When the (110) surface of VB (space group I41/amd) (5.3 Å film) is calculated with r²SCAN, the E<sub>vac</sub> − E<sub>F</sub> is 4.65 eV. When Zr substituting for Nb in SrNbIr (space group P4/nmm) (1 in 8) is calculated with r²SCAN+SOC, the substitution energy is -0.57 eV. When YMnGeO<sub>5</sub> (space group P-1) is calculated with r²SCAN+rVV10, the max. atomic spin moment m<sub>s</sub> is 3.362 μ_B. When ordered MgGeP<sub>0.5</sub>Sb<sub>0.5</sub>As (space group C2) is calculated with GGA-PBEsol, the E<sub>f</sub> is -0.19 eV per atom. We ran PET-OMAD-S (machine-learned potential) on Zn substituting for Al (ZnAl) (site 3 of 3) in Sr<sub>2</sub>Au<sub>3</sub>AgAl<sub>4</sub> (space group C222) (1/12 substitution) and found that its substitution energy is 0.35 eV. We ran HISS on the (10-10) facet of Sc<sub>2</sub>Zr<sub>3</sub>N<sub>4</sub> (space group P-3m1) (film thickness 11.1 Å) and found that its E<sub>vac</sub> − E<sub>F</sub> is 3.50 eV. When Ca substituting for Sn (CaSn) in L12 Pd<sub>3</sub>Sn (1/8 substitution) is calculated with MACE-MPA-0 (machine-learned potential), the substitution energy is -0.03 eV. We ran PET-OMat-S (machine-learned potential) on Zr<sub>5</sub>C<sub>4</sub>N (space group Immm) and found that its bulk modulus is 217 GPa. We ran GGA-PBEsol on the (0 0 1) facet of Au<sub>2</sub>Pd<sub>3</sub>Sn<sub>2</sub> (space group C2/m) (film thickness 6.5 Å) and found that its E<sub>vac</sub> − E<sub>F</sub> is 4.57 eV. When PtCo<sub>2</sub>Rh<sub>3</sub>Al<sub>6</sub> (space group Cmmm) is calculated with GAM, the magnetic moment is 0.12 μB per atom. When the (100) surface of Co2Pt2Ni3 (space group C2/m) (12.0 Å film) is calculated with HSE12s (remark: doubtful: it includes the strain energy of another functional's geometry), the surface energy is 1.46 J m-2. We ran HSE06+D3(BJ) on ordered Hf<sub>0.25</sub>Zr<sub>0.75</sub>S<sub>2</sub> (space group Cm) (remark: doubtful: it includes the strain energy of another functional's geometry) and found that its energy relative to the composition-weighted average of ZrS<sub>2</sub> and HfS<sub>2</sub> in their P63mc forms is 0.615 meV/atom.